V₃W₂O₁₂ (Pbcn, orthorhombic) was studied in r²SCAN, where its magnetic moment equals 0.2 Bohr magnetons per atom.
Within r²SCAN, BaBiInWO₆ (P2₁/m, monoclinic) is found to have a magnetic moment of 0.0 Bohr magnetons per atom.